[r2SCAN meta-GGA] AlIr [Pm-3m], free-standing (110) slab, 4.02 nm thick,, 19 monolayers, 300 K, transport along [001], projected onto atomic spheres: G_surf/G_total (ballistic, surface states having over 75% of their weight within 5 Å of the surface) = 25 %